Within DFT-r2SCAN, Li2RhAl in F-43m is found to have a net magnetic moment of 0.0 μB/atom.
Within r²SCAN+rVV10, Zr2CTe2 in R-3m is found to have a net magnetic moment of 0.0 μB/atom.
GaSb(PO4)2 in C2 was studied in DFT-r2SCAN, where its net magnetic moment equals 0.0 μB/atom.
Na2PdH5 in P4/mmm was studied in DFT-PBEsol, where its net magnetic moment equals 0.0 μB/atom.
Within DFT-r2SCAN, Y3Ru2Si3 in Cmcm is found to have a net magnetic moment of 0.0 μB/atom.
A15 V3Pt in Pm-3n was studied in DFT-PBEsol, where its net magnetic moment equals 0.0 μB/atom.
Within r²SCAN+D4, LuO(OH)·H2O in P21 is found to have a net magnetic moment of 0.0 μB/atom.
Ca3Au4P4 in P-3m1 was studied in r²SCAN+rVV10, where its net magnetic moment equals 0.0 μB/atom.
Within DFT-r2SCAN, DyHgSn in P63/mmc (remark: 4f moments left out) is found to have a net magnetic moment of 0.0 μB/atom.
Th2Rh in I4/mcm was studied in DFT-r2SCAN, where its net magnetic moment equals 0.0 μB/atom.
Within r²SCAN+rVV10, hydrogen iodide in C2/c is found to have a net magnetic moment of 0.0 μB/atom.
Within DFT-r2SCAN, hexagonal potassium lithium sulphate is found to have a net magnetic moment of 0.0 μB/atom.